Q: What does DFT-PBEsol give for Mo_2 on Si(111):CH3, one CH3 per outermost Si atom (unreacted with the surface) (remark: the same calculation in r2SCAN+rVV10 missed its lab check; rests on an intact structure that is metastable against reacting with the surface)?
A: The energy of the heaped or upright form less the flat-lying form is 0.06 eV.

Task: estimate the r2SCAN on PBEsol geometries result for random substitution of nitrogen by oxygen in Mo2N (dimolybdenum nitride) (I4_1/amd, tetragonal) (6.2 per 100 lattice sites, or 19% of the N sites) (remark: the perfect host distorts too; even the perfect host changes shape in PBEsol, so it may not keep this structure).
Answer: approximate Mo share of the projected DOS at the Fermi level 95 %, approximate N share of the projected DOS at the Fermi level 4 % and approximate O share of the projected DOS at the Fermi level 1 %